Calculated properties

PdPt14As (palladium platinum arsenide) (Amm2) | r2SCAN | 4d-projected electron count per Pd site in the occupied bands: 9.2 | occupied Pd 4d band centre relative to E_F: -2.97 eV | 5d-projected electron count per Pt site in the occupied bands: 8.9 | occupied Pt 5d band centre relative to E_F: -3.34 eV | 4s-projected electron count per As site in the occupied bands: 1.8 | occupied As 4s band centre relative to E_F: -11.56 eV
Sc7Te (scandium telluride) (Cmcm) | r2SCAN | electron count per formula unit in the interstitial region: 0.45
Sr2PtBiN (strontium platinum bismuth nitride) (P4/mmm) | r2SCAN+rVV10 | ε_2 at 3 eV excluding the intraband (Drude) term: 9.2 | ε_2 at 5 eV excluding the intraband (Drude) term: 6.0
PbMnPuO5 (lead manganese plutonium oxide) (P-1) | r2SCAN+U | hull distance: 261 meV per atom | ρ_calc: 7.74 g cm⁻³